Computed values

compound, space group, case, functional, remark, result
Cd₃Au₂Ni₃, #47, "neutral missing Cd atom (next to 4 Au, 4 Cd and 4 Ni), 32-atom cell", DFT (PBE), -, DOS within ~0.4 eV of EF 0.669 states/eV per atom
NiCo₄Fe₅, #65, "Mn-on-Fe substitution (next to 4 Co and 4 Ni), 10% Mn", DFT (PBEsol), doubtful, DOS within ~0.4 eV of EF 0.886 states/eV per atom
Hf2CSi, Pmn21, "Bi substituting for Si, 1 in 8", rev-vdW-DF2, -, DOS within ~0.4 eV of EF 0.448 states/eV per atom
Ti₃HfSi₄, #6, "neutral missing Si atom (site 4 of 4), 32-atom cell", optB88-vdW, -, DOS within ~0.4 eV of EF 0.521 states/eV per atom
NbHfO₄, #115, "neutral Hf antisite on the Nb site, 24-atom cell", DFT (PBE), doubtful, DOS within ~0.4 eV of EF 0.432 states/eV per atom
MoNb₇N₈, #25, "neutral missing Nb atom (site 2 of 5), 32-atom cell", DFT (PBEsol), -, DOS within ~0.4 eV of EF 0.291 states/eV per atom
Pt₃S₂Se₄, #12, "Sb-on-S substitution, 1 in 6", PBE+D3(BJ), "doubtful: the average over energy may be far from the value at the Fermi level itself, and can even change the other way", DOS within ~0.4 eV of EF 0.224 states/eV per atom
Ga₄YTb, #191, "neutral Y antisite on the Tb site, 24-atom cell", DFT (r2SCAN), doubtful, DOS within ~0.4 eV of EF 0.650 states/eV per atom; spin polarization around the Fermi energy -42.36 %
θ-tantalum(III) nitride, #187, "neutral N interstitial, 36-atom cell", DFT (LDA), -, DOS within ~0.4 eV of EF 0.114 states/eV per atom
In₂PSb, #160, "Se-on-Sb substitution, 1 in 7", r2SCAN+SOC, -, DOS within ~0.4 eV of EF 0.144 states/eV per atom
WTaTe₄, #187, "Sb-on-Te substitution (next to 3 Ta), 25% Sb", DFT (LDA), "doubtful: the average over energy may be far from the value at the Fermi level itself, and can even change the other way", DOS within ~0.4 eV of EF 0.454 states/eV per atom
IrLaGe₃, #107, "Si-on-Ge substitution (4-fold site), 16.7% Si", DFT (PBEsol), -, DOS within ~0.4 eV of EF 0.309 states/eV per atom
(010) orthorhombic palladium monogermanide surface, -, 5.3 Å film, DFT (LDA), -, DOS within ~0.4 eV of EF 0.442 states/eV per atom
SrBaSi₄, #10, "Al-on-Si substitution (site 1 of 2), 1 in 16", DFT (PBEsol), -, DOS within ~0.4 eV of EF 0.333 states/eV per atom
germanium, -, -, DFT (PBE), -, DOS within ~0.4 eV of EF 0.023 states/eV per atom
AlZr₂N MAX phase, -, "neutral missing N atom, 32-atom cell", DFT (r2SCAN), -, DOS within ~0.4 eV of EF 0.474 states/eV per atom
FeNi₂Co, #123, -, DFT (PBE), -, DOS within ~0.4 eV of EF 0.814 states/eV per atom; spin polarization around the Fermi energy -52.89 %; Hill-averaged shear modulus GH 99.54 GPa; Young's modulus E in the Hill approximation 255.6 GPa; largest normal-mode wavenumber at the simulation cell's Brillouin-zone center 271.6 cm⁻¹; largest atomic spin magnetic moment 2.772 Bohr magnetons
SnGe₃, #156, "neutral missing Sn atom (next to 1 Ge and 3 Sn), 36-atom cell", revTPSS, -, DOS within ~0.4 eV of EF 0.213 states/eV per atom
AgPd2AuSn2, P-3m1, -, TPSS, -, DOS within ~0.4 eV of EF 0.302 states/eV per atom
AlCr₂B₂ MAB phase, -, "Zn-on-Al substitution, 1 in 5", revTPSS, -, DOS within ~0.4 eV of EF 0.593 states/eV per atom
Si₅C, #119, -, DFT (PBEsol), -, DOS within ~0.4 eV of EF 0.103 states/eV per atom
V2S2SeTe, P3m1, -, r2SCAN+rVV10, -, DOS within ~0.4 eV of EF 0.339 states/eV per atom; spin polarization around the Fermi energy -34.24 %; largest atomic spin magnetic moment 0.991 Bohr magnetons
Ti₂HfN₃, #164, -, MS2, -, DOS within ~0.4 eV of EF 0.352 states/eV per atom
Mo₃NbSe₈, #25, -, r2SCAN+D3(BJ), -, DOS within ~0.4 eV of EF 0.301 states/eV per atom
HfTiCN, #160, -, LAK, -, DOS within ~0.4 eV of EF 0.279 states/eV per atom
ZnCu₃Mg₂, #166, "In-on-Zn substitution, 1 in 4", PW91, doubtful, DOS within ~0.4 eV of EF 0.376 states/eV per atom
rock-salt VC, Fm-3m, "Sc substituting for V, 1 in 16", DFT (r2SCAN), -, DOS within ~0.4 eV of EF 0.528 states/eV per atom
TiZr₃C₄, #221, "neutral missing Zr atom, 32-atom cell", DFT (r2SCAN), -, DOS within ~0.4 eV of EF 0.247 states/eV per atom
Al₅CuMoW, #123, "Ge-on-Al substitution (next to 6 Al, 2 Cu, 2 Mo and 2 W), 20% Ge", DFT (LDA), doubtful, DOS within ~0.4 eV of EF 0.395 states/eV per atom
carborundum, #51, "P-on-Si substitution (next to 4 C), 1 in 16", WC, -, DOS within ~0.4 eV of EF 0.199 states/eV per atom
Ni₃Co₄Mn, #115, -, DFT (PBEsol), -, DOS within ~0.4 eV of EF 1.255 states/eV per atom; spin polarization around the Fermi energy -26.86 %; largest atomic spin magnetic moment 2.668 Bohr magnetons
W₂GeSiO₈, #65, "N-on-O substitution (next to 1 Si), 6.25% N", DFT (PBE), -, DOS within ~0.4 eV of EF 0.146 states/eV per atom